DFT results

When Ba2GaSbS5 in Cmc21 is calculated with r²SCAN+rVV10, the splitting of the top two valence bands is 0.08 eV.